DFT results

Crystal & Symmetry & Case & Method & Result \\
\hline
ZnCN₂ & No. 166 & +1% uniaxial strain along [1-100] & r²SCAN+rVV10 & strain averaged over the two transverse directions -0.247 % \\
ordered Rb₂Cd₀.₅Zn₀.₅Sn & No. 12 & - & r2SCAN & isotropic aggregate V_S 1.318 km s⁻¹; Debye temperature Θ_D from the average sound velocity 127.5 K \\
Mg₃Cd₂ZnO₆ & No. 156 & - & HSE06 & V/N 13.4 Å³ per atom \\
Ge₆SnSSe₆ & No. 160 & - & r2SCAN & Voigt–Reuss–Hill shear modulus 19.59 GPa; modulus of elasticity (Hill average) 48.39 GPa; elastic stiffness coefficient c11 91.48 GPa; elastic stiffness coefficient c12 27.56 GPa; elastic stiffness coefficient c13 23.19 GPa \\